substitutional carbon (C_O) near the interface in an amorphous Al2O3-on-InGaZnO4 stack, both layers amorphous (a-InGaZnO4 side of interface 1, d = 1.2 Å) was studied in TASK (remark: one site in one model; shallow levels aren't counted; includes a wider rearrangement of the stack; its depth differs with its charge), where its stable charge with the Fermi level at the VBM of amorphous InGaZnO4 equals 6 e.

Within hybrid DFT (HSE06), interstitial O near the interface of amorphous SiO2 on amorphous InGaZnO4 (model 2) (4.0 Å into the amorphous InGaZnO4 from interface 2, bonded to 2 In + 1 Zn at charge +2, bonded to 2 In + 1 Zn at charge -2) (remark: one site in one model; shallow levels aren't counted; the defect moves or rebonds away from this site) is found to have a stable charge with the Fermi level at the VBM of amorphous InGaZnO4 of 2 e and a stable charge with the Fermi level at the CBM of amorphous InGaZnO4 of -2 e.